DFT results

1. the aqueous equilibrium [Ce(C3H2O4)2(H2O)4]⁻ + C3H2O4²⁻ ⇌ [Ce(C3H2O4)3(H2O)2]³⁻ + 2 H2O, ligand, in any protonation state: malonate: ωB97M-V/C-PCM//B3LYP-D4 with no outer waters (remark: the same calculation in ωB97M-V/SMD missed its lab check) binding constant expressed as log10 K at 25 °C 11.5
2. ligand substitution in aqueous medium according to [Cd(C2H3O2)(H2O)5]⁺ + C2H3O2⁻ → [Cd(C2H3O2)2(H2O)3] + 2 H2O, ligand, in any protonation state: acetate: PBE0-D3(BJ)/SMD//B3LYP-D4 with 12 explicit outer waters (remark: the same calculation in ωB97M-V/SMD missed its lab check; the method's mean absolute error on like measurements is 3.3 log units) binding constant expressed as log10 K at 25 °C 3.3
3. reaction of aqueous [HfCl3(H2O)4]⁺ with Cl⁻ yielding dissolved [HfCl4(H2O)2] plus 2 H2O: LC-ωPBE-D3(BJ)/SMD//B3LYP-D4 with no outer waters (remark: the same calculation in ωB97M-V/SMD missed its lab check; the method's mean absolute error on like measurements is 10.4 log units) binding constant expressed as log10 K at 25 °C 10.2